Relaxed structures from a DFT study of interstitial Zn at the Al core of the 30° Shockley partial in AlP (F-43m)

They can include metastable forms and reference structures, such as a clean host or a free molecule. Learned potentials proposed many of the starting structures, and made any amorphous part.

The defect in the perfect supercell (Al288P288Zn), relaxed in r2SCAN:
577
Lattice="20.1282 -18.9771 0 20.1282 18.9771 0 0 0 15.4947" pbc="T T T"
P 15.65 -13.418 0.006
P 22.366 -13.438 0
Al 24.602 -12.65 0
Al 17.892 -12.641 0.003
P 11.182 -10.277 -0.001
P 17.891 -10.271 0.001
P 24.599 -10.279 0
Al 13.417 -9.483 0
Al 20.128 -9.484 0
Al 26.835 -9.49 0
P 13.418 -7.112 0
P 20.127 -7.113 0
P 26.832 -7.118 0.001
Al 8.946 -6.324 -0.001
Al 15.654 -6.323 0
Al 22.363 -6.324 0
Al 29.067 -6.329 0.002
P 8.948 -3.953 -0.001
P 15.655 -3.951 -0.001
P 22.361 -3.953 0
P 29.052 -3.957 0.005
P 35.77 -3.972 0.02
Al 4.48 -3.161 0.002
Al 11.183 -3.16 -0.001
Al 17.891 -3.161 0
Al 24.597 -3.163 0.001
Al 31.279 -3.161 0.019
P 4.475 -0.79 -0.001
P 11.183 -0.789 -0.001
P 17.891 -0.79 0
P 24.6 -0.791 0
P 31.303 -0.792 0.003
P 38.03 -0.773 0.016
Al 0.011 0.01 0.007
Al 6.711 0.001 -0.001
Al 13.419 0.001 0
Al 20.128 0 0
Al 26.836 0 0
Al 33.534 0.01 0.005
P 6.71 2.373 0
P 13.419 2.373 0
P 20.128 2.372 0
P 26.838 2.372 -0.001
P 33.546 2.38 0.003
Al 8.946 3.163 0
Al 15.655 3.163 0
Al 22.365 3.161 -0.001
Al 29.074 3.163 0
Al 35.77 3.195 0.021
P 8.945 5.534 0
P 15.655 5.535 0
P 22.366 5.533 -0.001
P 29.074 5.535 -0.001
Al 11.181 6.324 0
Al 17.892 6.324 -0.001
Al 24.601 6.325 -0.001
Al 31.31 6.328 0
P 11.179 8.694 0
P 17.892 8.696 -0.001
P 24.602 8.697 -0.001
Al 13.416 9.483 -0.002
Al 20.129 9.482 0.002
Al 26.838 9.489 -0.001
P 20.131 11.853 0.004
P 26.838 11.861 -0.001
Al 15.649 12.636 0.01
Al 22.366 12.651 0
P 22.373 15.023 0.004
Al 17.948 15.77 0.095
Al 19.009 -15.813 1.936
P 19.009 -13.44 1.937
P 25.719 -13.442 1.937
Al 14.532 -12.639 1.943
Al 21.246 -12.65 1.937
P 14.534 -10.269 1.939
P 21.245 -10.278 1.937
P 27.955 -10.279 1.937
Al 10.064 -9.487 1.936
Al 16.772 -9.483 1.938
Al 23.481 -9.489 1.937
P 10.064 -7.115 1.936
P 16.772 -7.112 1.937
P 23.479 -7.117 1.937
P 30.19 -7.117 1.937
Al 12.3 -6.322 1.936
Al 19.009 -6.323 1.937
Al 25.715 -6.327 1.938
Al 32.427 -6.325 1.936
P 5.598 -3.954 1.937
P 12.301 -3.951 1.936
P 19.008 -3.952 1.937
P 25.71 -3.955 1.939
P 32.418 -3.953 1.939
Al 7.832 -3.162 1.936
Al 14.537 -3.161 1.936
Al 21.244 -3.162 1.937
Al 27.944 -3.163 1.942
Al 34.655 -3.17 1.949
P 1.125 -0.792 1.939
P 7.829 -0.789 1.936
P 14.537 -0.789 1.936
P 21.245 -0.791 1.936
P 27.951 -0.79 1.938
P 34.666 -0.792 1.934
Al 3.36 -0.001 1.937
Al 10.065 0.002 1.936
Al 16.773 0.001 1.936
Al 23.482 -0.001 1.936
Al 30.187 0 1.94
Al 36.902 0.011 1.948
P 3.355 2.373 1.936
P 10.064 2.373 1.937
P 16.773 2.373 1.937
P 23.483 2.37 1.936
P 30.191 2.373 1.937
P 36.897 2.381 1.938
Al 5.591 3.163 1.937
Al 12.301 3.163 1.937
Al 19.01 3.162 1.936
Al 25.719 3.162 1.936
Al 32.427 3.168 1.94
P 12.301 5.535 1.937
P 19.01 5.534 1.936
P 25.72 5.534 1.936
P 32.426 5.54 1.938
Al 7.827 6.326 1.937
Al 14.537 6.325 1.937
Al 21.248 6.321 1.936
Al 27.956 6.326 1.936
P 14.537 8.698 1.936
P 21.25 8.692 1.937
P 27.956 8.698 1.936
Al 10.063 9.488 1.937
Al 16.777 9.483 1.938
Al 23.485 9.486 1.936
P 16.779 11.854 1.941
P 23.486 11.859 1.936
Al 19.02 12.62 1.949
Al 25.722 12.651 1.936
Al 21.279 15.815 1.949
P 19.055 14.992 2.003
P 20.127 -16.605 3.872
Al 22.364 -15.814 3.873
P 15.653 -13.437 3.875
P 22.364 -13.442 3.873
Al 24.6 -12.651 3.873
Al 17.89 -12.649 3.874
P 11.181 -10.276 3.874
P 17.89 -10.277 3.874
P 24.6 -10.279 3.873
Al 13.415 -9.481 3.875
Al 20.126 -9.488 3.874
Al 26.836 -9.489 3.874
P 13.417 -7.111 3.874
P 20.126 -7.116 3.874
P 26.835 -7.117 3.874
Al 8.947 -6.324 3.872
Al 15.654 -6.322 3.874
Al 22.362 -6.326 3.874
Al 29.072 -6.326 3.874
P 8.951 -3.952 3.872
P 15.654 -3.951 3.873
P 22.359 -3.954 3.874
P 29.068 -3.954 3.875
P 35.786 -3.953 3.878
Al 4.487 -3.162 3.877
Al 11.185 -3.16 3.873
Al 17.89 -3.162 3.873
Al 24.595 -3.163 3.875
Al 31.303 -3.161 3.876
P 4.478 -0.79 3.875
P 11.184 -0.788 3.873
P 17.891 -0.79 3.873
P 24.598 -0.791 3.874
P 31.309 -0.789 3.874
P 38.02 -0.792 3.876
Al 0 -0.001 3.872
Al 6.713 0.002 3.874
Al 13.42 0.002 3.873
Al 20.127 0 3.873
Al 26.834 0.001 3.875
Al 33.546 0.001 3.871
P 6.71 2.373 3.873
P 13.419 2.373 3.873
P 20.128 2.371 3.873
P 26.836 2.372 3.873
P 33.545 2.373 3.874
Al 8.947 3.164 3.873
Al 15.656 3.163 3.873
Al 22.365 3.159 3.873
Al 29.072 3.164 3.873
Al 35.779 3.169 3.875
P 8.946 5.536 3.874
P 15.655 5.535 3.874
P 22.367 5.53 3.872
P 29.073 5.536 3.873
Al 11.183 6.327 3.873
Al 17.893 6.322 3.874
Al 24.602 6.324 3.873
Al 31.308 6.329 3.875
P 11.183 8.699 3.873
P 17.894 8.693 3.875
P 24.603 8.695 3.872
Al 13.419 9.49 3.873
Al 20.133 9.476 3.877
Al 26.839 9.488 3.873
P 20.139 11.845 3.883
P 13.419 11.862 3.873
P 26.841 11.86 3.872
Al 22.372 12.646 3.876
Al 15.657 12.651 3.873
P 22.383 15.019 3.883
Al 17.89 15.816 3.896
Al 19.008 -15.814 5.81
P 19.008 -13.442 5.81
P 25.719 -13.441 5.81
Al 21.245 -12.651 5.81
Al 14.534 -12.646 5.81
P 14.534 -10.274 5.81
P 21.245 -10.279 5.81
P 27.956 -10.279 5.81
Al 10.063 -9.486 5.81
Al 16.771 -9.486 5.81
Al 23.481 -9.489 5.81
P 10.064 -7.114 5.81
P 16.771 -7.115 5.81
P 23.48 -7.117 5.81
P 30.192 -7.115 5.81
Al 12.299 -6.321 5.81
Al 19.007 -6.325 5.81
Al 25.717 -6.326 5.81
Al 32.429 -6.324 5.81
P 5.605 -3.955 5.81
P 19.006 -3.953 5.81
P 25.714 -3.954 5.81
P 32.427 -3.952 5.81
P 12.301 -3.949 5.81
Al 7.837 -3.161 5.81
Al 14.537 -3.16 5.81
Al 21.242 -3.163 5.81
Al 27.95 -3.163 5.81
Al 34.665 -3.159 5.81
P 1.12 -0.791 5.81
P 7.832 -0.789 5.81
P 14.537 -0.789 5.81
P 21.244 -0.791 5.81
P 27.954 -0.79 5.81
P 34.662 -0.788 5.81
Al 3.357 0 5.81
Al 10.067 0.002 5.81
Al 16.773 0.001 5.81
Al 23.48 -0.001 5.81
Al 30.191 0.002 5.81
Al 36.898 -0.001 5.81
P 3.354 2.373 5.81
P 10.065 2.374 5.81
P 16.773 2.372 5.81
P 23.483 2.37 5.81
P 30.19 2.374 5.81
P 36.899 2.373 5.81
Al 5.591 3.163 5.81
Al 12.301 3.165 5.81
Al 19.011 3.16 5.81
Al 25.718 3.163 5.81
Al 32.426 3.164 5.81
P 12.301 5.537 5.81
P 19.012 5.531 5.81
P 25.719 5.534 5.81
P 32.427 5.537 5.81
Al 7.827 6.327 5.81
Al 14.538 6.327 5.81
Al 21.25 6.316 5.81
Al 27.955 6.326 5.81
P 14.538 8.699 5.81
P 21.253 8.686 5.81
P 27.956 8.698 5.81
Al 10.064 9.489 5.81
Al 16.775 9.487 5.81
Al 23.487 9.483 5.81
P 16.775 11.859 5.811
P 23.491 11.855 5.81
Al 19.013 12.644 5.81
Al 25.726 12.65 5.81
P 19.021 15.017 5.81
Al 21.255 15.814 5.81
P 20.127 -16.605 7.748
Al 22.364 -15.814 7.747
P 15.653 -13.436 7.745
P 22.364 -13.442 7.747
Al 24.6 -12.651 7.747
Al 17.89 -12.649 7.746
P 11.181 -10.276 7.746
P 17.89 -10.277 7.747
P 24.6 -10.279 7.747
Al 13.415 -9.481 7.745
Al 20.126 -9.488 7.747
Al 26.836 -9.489 7.747
P 13.417 -7.111 7.746
P 20.126 -7.116 7.747
P 26.835 -7.117 7.747
Al 8.947 -6.324 7.748
Al 15.654 -6.322 7.747
Al 22.362 -6.326 7.746
Al 29.072 -6.326 7.747
P 8.951 -3.952 7.748
P 15.654 -3.951 7.747
P 22.359 -3.954 7.746
P 29.068 -3.954 7.745
P 35.786 -3.953 7.743
Al 4.487 -3.162 7.744
Al 11.185 -3.16 7.748
Al 17.89 -3.161 7.747
Al 24.595 -3.163 7.745
Al 31.303 -3.161 7.745
P 4.478 -0.79 7.745
P 11.184 -0.788 7.747
P 17.891 -0.79 7.747
P 24.598 -0.791 7.747
P 31.309 -0.789 7.746
P 38.02 -0.792 7.744
Al 0.001 0 7.748
Al 6.713 0.002 7.746
Al 13.42 0.002 7.747
Al 20.127 0 7.747
Al 26.834 0.001 7.746
Al 33.546 0.001 7.749
P 6.71 2.373 7.747
P 13.419 2.373 7.747
P 20.128 2.371 7.748
P 26.836 2.372 7.747
P 33.545 2.373 7.746
Al 8.947 3.164 7.747
Al 15.656 3.163 7.747
Al 22.365 3.159 7.748
Al 29.072 3.164 7.747
Al 35.779 3.169 7.745
P 8.946 5.536 7.747
P 15.655 5.535 7.747
P 22.367 5.53 7.748
P 29.073 5.536 7.747
Al 11.183 6.327 7.747
Al 17.893 6.322 7.746
Al 24.602 6.324 7.748
Al 31.308 6.329 7.746
P 11.183 8.699 7.747
P 17.894 8.693 7.746
P 24.603 8.695 7.748
Al 13.419 9.49 7.748
Al 20.133 9.476 7.744
Al 26.839 9.488 7.748
P 20.139 11.845 7.738
P 13.419 11.862 7.748
P 26.841 11.86 7.748
Al 22.372 12.646 7.745
Al 15.656 12.651 7.748
P 22.383 15.019 7.738
Al 17.89 15.816 7.725
P 19.055 14.992 9.618
Al 19.009 -15.813 9.684
P 19.009 -13.44 9.683
P 25.719 -13.442 9.683
Al 14.532 -12.638 9.677
Al 21.246 -12.65 9.683
P 14.534 -10.269 9.681
P 21.245 -10.278 9.683
P 27.955 -10.279 9.683
Al 10.064 -9.487 9.684
Al 16.772 -9.483 9.682
Al 23.481 -9.488 9.683
P 10.064 -7.115 9.684
P 16.772 -7.112 9.683
P 23.479 -7.117 9.683
P 30.19 -7.117 9.683
Al 12.3 -6.322 9.684
Al 19.009 -6.323 9.683
Al 25.715 -6.327 9.682
Al 32.428 -6.325 9.685
P 5.598 -3.954 9.683
P 12.301 -3.951 9.684
P 19.008 -3.952 9.684
P 25.71 -3.955 9.681
P 32.419 -3.953 9.682
Al 7.832 -3.161 9.684
Al 14.537 -3.161 9.684
Al 21.244 -3.162 9.684
Al 27.944 -3.163 9.678
Al 34.655 -3.169 9.672
P 1.125 -0.792 9.681
P 7.829 -0.789 9.684
P 14.537 -0.789 9.684
P 21.245 -0.791 9.684
P 27.951 -0.79 9.682
P 34.666 -0.792 9.687
Al 3.36 -0.001 9.683
Al 10.065 0.002 9.684
Al 16.773 0.001 9.684
Al 23.482 -0.001 9.684
Al 30.187 0 9.681
Al 36.902 0.011 9.672
P 3.355 2.373 9.684
P 10.064 2.373 9.684
P 16.774 2.373 9.684
P 23.483 2.37 9.685
P 30.191 2.373 9.683
P 36.897 2.381 9.682
Al 5.591 3.163 9.683
Al 12.301 3.164 9.684
Al 19.01 3.162 9.684
Al 25.719 3.162 9.684
Al 32.427 3.169 9.68
P 12.301 5.535 9.683
P 19.01 5.534 9.684
P 25.72 5.534 9.685
P 32.426 5.54 9.682
Al 7.828 6.326 9.684
Al 14.537 6.326 9.684
Al 21.248 6.321 9.684
Al 27.956 6.326 9.684
P 14.537 8.698 9.684
P 21.25 8.692 9.683
P 27.956 8.698 9.685
Al 10.063 9.488 9.684
Al 16.777 9.483 9.683
Al 23.485 9.486 9.684
P 16.778 11.854 9.681
P 23.486 11.859 9.685
Al 19.02 12.621 9.672
Al 25.722 12.651 9.684
Al 21.279 15.815 9.671
Al 17.948 15.771 11.526
P 20.131 -16.597 11.622
Al 22.368 -15.81 11.622
P 15.651 -13.418 11.615
P 22.366 -13.438 11.62
Al 24.602 -12.65 11.62
Al 17.892 -12.641 11.618
P 11.182 -10.277 11.621
P 17.891 -10.271 11.619
P 24.599 -10.279 11.62
Al 13.417 -9.483 11.62
Al 20.128 -9.484 11.62
Al 26.835 -9.49 11.62
P 13.418 -7.112 11.621
P 20.127 -7.113 11.62
P 26.832 -7.118 11.62
Al 8.946 -6.324 11.621
Al 15.654 -6.323 11.62
Al 22.363 -6.324 11.62
Al 29.067 -6.329 11.618
P 8.948 -3.953 11.621
P 15.655 -3.951 11.621
P 22.361 -3.953 11.62
P 29.053 -3.957 11.615
P 35.77 -3.972 11.601
Al 4.48 -3.161 11.618
Al 11.183 -3.16 11.621
Al 17.891 -3.161 11.621
Al 24.597 -3.163 11.62
Al 31.279 -3.161 11.602
P 4.475 -0.79 11.621
P 11.183 -0.789 11.621
P 17.891 -0.79 11.621
P 24.6 -0.791 11.621
P 31.303 -0.792 11.618
P 38.03 -0.773 11.604
Al 0.011 0.01 11.613
Al 6.711 0.001 11.621
Al 13.419 0.001 11.621
Al 20.128 0 11.621
Al 26.836 0 11.621
Al 33.534 0.01 11.615
P 6.71 2.373 11.62
P 13.419 2.373 11.621
P 20.128 2.372 11.621
P 26.838 2.372 11.621
P 33.546 2.381 11.617
Al 8.946 3.163 11.62
Al 15.655 3.163 11.621
Al 22.365 3.161 11.621
Al 29.074 3.163 11.621
Al 35.77 3.195 11.6
P 8.945 5.534 11.621
P 15.655 5.535 11.62
P 22.366 5.533 11.621
P 29.074 5.535 11.621
Al 11.181 6.324 11.62
Al 17.892 6.324 11.621
Al 24.601 6.325 11.621
Al 31.31 6.328 11.62
P 11.179 8.695 11.62
P 17.892 8.696 11.622
P 24.602 8.697 11.621
Al 13.416 9.483 11.622
Al 20.129 9.482 11.618
Al 26.838 9.489 11.621
P 13.412 11.855 11.622
P 20.131 11.853 11.616
P 26.838 11.861 11.621
Al 15.649 12.636 11.612
Al 22.366 12.651 11.621
P 22.373 15.023 11.616
Al 19.034 -15.782 13.557
P 19.016 -13.418 13.557
P 25.717 -13.444 13.557
Al 14.533 -12.641 13.557
Al 21.253 -12.64 13.557
P 14.535 -10.271 13.557
P 21.248 -10.27 13.557
P 27.949 -10.284 13.558
Al 10.064 -9.487 13.557
Al 16.772 -9.484 13.557
Al 23.484 -9.484 13.557
P 10.064 -7.115 13.557
P 16.772 -7.113 13.557
P 23.481 -7.114 13.557
P 30.175 -7.129 13.558
Al 32.409 -6.356 13.558
Al 12.3 -6.322 13.557
Al 19.009 -6.323 13.557
Al 25.717 -6.325 13.558
P 5.594 -3.953 13.557
P 12.301 -3.951 13.557
P 19.008 -3.952 13.557
P 25.713 -3.953 13.558
P 32.339 -3.984 13.558
Al 7.83 -3.162 13.557
Al 14.537 -3.161 13.557
Al 21.244 -3.162 13.558
Al 27.947 -3.162 13.558
Al 34.546 -3.209 13.558
Zn 36.895 -2.354 13.558
P 1.115 -0.793 13.557
P 7.829 -0.79 13.557
P 14.537 -0.789 13.557
P 21.246 -0.791 13.558
P 27.954 -0.79 13.558
P 34.645 -0.774 13.557
Al 3.353 -0.001 13.557
Al 10.065 0.001 13.557
Al 16.773 0.001 13.558
Al 23.482 -0.001 13.558
Al 30.191 0 13.558
Al 36.902 0.142 13.557
P 3.355 2.371 13.557
P 10.064 2.373 13.557
P 16.773 2.373 13.558
P 23.483 2.371 13.558
P 30.193 2.372 13.557
P 36.901 2.477 13.557
Al 5.591 3.162 13.557
Al 12.301 3.163 13.558
Al 19.01 3.162 13.558
Al 25.72 3.162 13.558
Al 32.429 3.165 13.557
P 12.3 5.535 13.558
P 19.011 5.534 13.558
P 25.72 5.534 13.558
P 32.428 5.537 13.557
Al 7.825 6.322 13.558
Al 14.537 6.325 13.558
Al 21.247 6.324 13.558
Al 27.956 6.326 13.557
P 14.538 8.697 13.558
P 21.247 8.695 13.558
P 27.956 8.698 13.557
Al 10.057 9.479 13.558
Al 16.774 9.49 13.558
Al 23.483 9.488 13.558
P 16.773 11.864 13.558
P 23.483 11.861 13.558
Al 19.021 12.636 13.558
Al 25.72 12.652 13.557
P 19.036 15.005 13.558
Al 21.264 15.807 13.558
P 20.131 -16.597 15.493
Al 22.368 -15.81 15.493
P 13.412 11.854 15.493
